DFT results

compound; space group; theory; calculated min. direct gap [eV]
Li2CoSiO4; Pna21; HSE06; 5.04